DFT results

Formula; Space group; System; Theory; Result
monoclinic W₄Se₇S; Cm, no. 8; biaxially strained by -1% in the (001) plane; GFN1-xTB (tight binding); "harmonic average of the effective mass of holes over crystal directions 0.776 m0; strain-induced change in total energy 1.627 meV per atom; average in-plane normal stress (+ tensile, − compressive) -1.460 GPa"
tetragonal CdSnO₂; P4/nmm, no. 129; under an applied pressure of 1 GPa; DFT-LDA; harmonic average of the effective mass of holes over crystal directions 0.648 m0